Fe5Ni4 in I4/mmm, No. 139 by r2SCAN -> formation energy E_f of the most favorable swap defect between two different elements 0.07 eV